r²SCAN+D4 gives neutral H_i in ordered AlP0.875As0.125 (Pm) (32-atom cell, from the pure elements) (remark: doubtful) a formation energy of 2.11 eV.

SevenNet-l3i5 (machine-learned potential) predicts that a neutral Sn vacancy (12-fold site) in Sr3Pd4Sn7 (P-1) (28-atom cell, from the pure elements) has a formation energy of 0.66 eV.